DFT results

DFT (r2SCAN) run on YAu3Ga in Pnma, no. 62 finished: computed VBM–CBM gap = 0.00 eV